Computed values

AlAsP (P fraction 0.4375)/GaAsP (P fraction 0.5), (001) orientation, at the in-plane lattice constant of AlAs0.5625P0.4375 by HSE06+SOC => electron barrier from the first layer into the second 0.462 eV, hole barrier from the first layer into the second -0.567 eV, theoretical first layer's gap 2.038 eV, theoretical second layer's gap 1.932 eV
Ba0.5Pb0.5Zr0.5Sn0.5O3/lead zirconate, (001) orientation, at the in-plane lattice constant of Ba0.5Pb0.5Zr0.5Sn0.5O3 by a dielectric-dependent hybrid+SOC (remark: this method failed a lab check: barrier for electrons) => electron barrier from the first layer into the second -0.536 eV